First-principles data

crystal  space group  case  functional  adsorption energy of F by a learned potential, on a structure that it relaxed and DFT didn't [eV]
(0 1 0)-oriented ZrTi2Ge surface  Cmcm  -  learned potential, on a structure that it relaxed and DFT didn't  -2.08
BaSrTi2O6  I4mm  (100) surface  learned potential, on a structure that it relaxed and DFT didn't  0.477
(2 0 -1)-oriented Ti6VGa5 surface  P2/m  -  learned potential, on a structure that it relaxed and DFT didn't  -2.58
Ti3Cu4  I4/mmm  (110) surface, slab: large  learned potential, on a structure that it relaxed and DFT didn't  -2.178